Simulation summary

Calculations on adsorbed CHC on Rh(111) with preadsorbed C at 4.0 atoms/nm² (1.01 nm² cell) with optB88-vdW//rev-vdW-DF2 (remark: the same calculation in rev-vdW-DF2 missed its lab check on clean surfaces) yield a formation energy relative to CH4(g) and H2(g) of 3.05 eV and a change in adsorption energy relative to the clean surface (positive = weaker binding) of 0.48 eV.

Calculations on S on O's site near the interface of amorphous SiO2 on monolayer MoS2 (7.0 Å into the amorphous SiO2 from interface 2, at a site bonded to 2 Si, Fermi level at the VBM of monolayer MoS2, against orthorhombic S8 and O2 molecules) with HSE06+D3(BJ) (remark: one site in one model; not checked against measurements) yield a formation energy for a defect charge of 0 of 3.30 eV.

With rev-vdW-DF2, we obtain for Pt(111) with adsorbed CCHCH2CHC (remark: this method missed its lab check) a formation energy relative to CH4(g) and H2(g) of 4.37 eV.

With optB88-vdW//rev-vdW-DF2, we obtain for Al(CH3CH(CH2)CH3)3I on an Al-terminated D0₂₃-ZrAl3(110) slab (remark: the same calculation in rev-vdW-DF2 missed its lab check; an adsorbate has partly split) a formation energy referenced to solid Al and gas-phase CH4, HI and H2 of 4.37 eV.